compound & space group & theory & formation energy [eV per atom] \\
\hline
Mg3 Pd2 Y2 & C2/m, No. 12 & r2SCAN & -0.59 \\
Nb4MoRu & P4/mmm & r2SCAN & -0.20 \\
Bi2 Sr1 Zr1 & R$\bar{3}$m, No. 166 & r2SCAN+rVV10 & -0.77 \\
Ag4 In1 S8 Y3 & R$\bar{3}$m, No. 166 & r2SCAN+rVV10 & -1.27 \\
Ag1 F8 K1 Pd2 & P2/m, No. 10 & r2SCAN & -1.70 \\
La3 Sb5 Zr1 & P6$_3$/mcm, No. 193 & r2SCAN+rVV10 & -1.25 \\
Ag2 F6 Fe1 & P4$_2$/mnm, No. 136 & r2SCAN+U & -1.87 \\
Ge1 Ir1 V6 & Pm$\bar{3}$, No. 200 & r2SCAN & -0.45 \\